First-principles data

Compound  Space group  Functional  Formation energy [eV per atom]
TlPb3S4  Pmmm  r2SCAN+rVV10  -0.56
Ba6La2Ga4O15  Cc  DFT (r2SCAN)  -2.83
LaCo2GeSi  I4mm  DFT (r2SCAN)  -0.59
Ni2 Ti2 Zn3  R-3m  DFT (r2SCAN)  -0.30
Ga2 In1 Sn2  P4/mbm  DFT (r2SCAN)  0.17
Ba2 Cs1 I8 Y1  P2/m  r2SCAN+rVV10  -1.79
Li1 Pb1 S3 Sb1  P2<sub>1</sub>/m  DFT (r2SCAN)  -0.66
Mg3PdAl3Ge2  P-62m  DFT (r2SCAN)  -0.38
CsK2TiF6  P21/c  r2SCAN+U  -3.32
Cu1 S4 Sc1 Sn1  Imma  DFT (r2SCAN)  -1.08
C4 Li3 Ni2 O12  P1  r2SCAN+U  -1.63
Ce1 Li2 O4 V1  I-4m2  r2SCAN+U  -2.68
C<sub>12</sub>H<sub>8</sub>Cl<sub>2</sub>MnN<sub>4</sub>  P2<sub>1</sub>/c  r2SCAN+rVV10  -0.10
B2 CaCd  Pm-3m  DFT (r2SCAN)  -0.37
Co1 Hf1 O8 Sr4  Cmmm  r2SCAN+U  -2.91
Ca2P2S6  P21/c  DFT (r2SCAN)  -1.25
Bi2 Hf1 Ni4 Sb2 Zr2  I-42m  DFT (r2SCAN)  -0.57
Al5 Co6 Zr1  Cmmm  DFT (r2SCAN)  -0.47
F5 O1 Os1  Pnma  r2SCAN+rVV10  -1.78
C<sub>10</sub>H<sub>18</sub>I<sub>2</sub>O<sub>4</sub>Sn  C2/c  r2SCAN+rVV10  -0.37
CsB3O3F2(OH)2  P21/c  DFT (r2SCAN)  -2.40
Ba3 O6 W1  P1  DFT (r2SCAN)  -2.94
Pu1 S4 Tl2 U1  P2/m  r2SCAN+rVV10  -1.43
VCr2PtN  P4/mmm  DFT (r2SCAN)  -0.65
Au2 Cu1 Ti1  Pmmn  DFT (r2SCAN)  -0.31
Y3PS6  Cmc21  DFT (r2SCAN)  -1.78
C<sub>2</sub>H<sub>2</sub>N<sub>4</sub>O<sub>3</sub>  P2<sub>1</sub>/c  r2SCAN+rVV10  -0.27
H2 Rb2 S4 Th1  C2/m  r2SCAN+rVV10  -1.32
Ca2N2Se  P-1  DFT (r2SCAN)  -1.27
In2 P1 Sr8  C2/m  DFT (r2SCAN)  -0.48
SrLa2Te3  Immm  r2SCAN+rVV10  -1.88
Cl8 K1 Np2 Rb1  P-1  r2SCAN+U  -2.32